As measured, YAlO3 (Pnma) has a refractive index of 1.95 (298 K, Ce-activated) and a size of the birefringence of 0.017 (single crystal, at 589 nm). r²SCANh predicts that YAP (yttrium monoaluminate) (remark: of the electrons alone, at long wavelengths) has a refraction index of 1.93 and an optical anisotropy Δn of 0.0277.